DFT results

DFT-PBEsol run on Ti₄Ir₃ (R3̄) finished: calculated band gap = 0.00 eV
AM05 run on Ru₂ZnGa (I4/mmm) (remark: doubtful: it includes the strain energy of another functional's geometry) finished: formation energy = 0.02 eV/atom
AM05 run on V₂Ga₃ (P1̄) finished: density of states within about 0.2 eV of the Fermi level = 0.450 states/eV per atom
DFT (LDA) run on CrFe₅Al₄ (P4/mmm) finished: volume = 10.9 Å³/atom
HSE06+D3 run on C₁₂H₁₀Br₂ZnN₂O₄ (P1̄), in the C₁₂H₁₀Cl₂ZnN₂O₄ lattice finished: calculated smallest direct gap = 3.335 eV
DFT (r2SCAN) run on BaCd₃O₄ (Cmmm) finished: formation energy = -1.44 eV/atom
HSE06+D3 run on CH₇N₇O₄ (Pc), pressure: 1.5 GPa finished: calculated band gap = 3.51 eV
DFT-PBEsol run on Co₄Ni₃Ga (I4/mmm), (001) plane strained biaxially by +1% finished: strain normal to the (001) plane = -1.213 %
PBEsol+D3(BJ) run on GePBr (P63mc), at 3 GPa finished: calculated band gap = 0.00 eV
LAK run on SnGeSb (P3̄m1) (remark: doubtful: it includes the strain energy of another functional's geometry) finished: formation energy = 0.15 eV/atom
DFT (r2SCAN) run on RhCo₃Ni (Imm2) finished: calculated band gap = 0.00 eV
HSE12s run on La₂CoSn (Pnma) finished: density of states within about 0.4 eV of the Fermi level = 0.588 states/eV per atom, spin polarisation near the Fermi level = -14.58 %, largest spin moment on one atom = 1.879 μB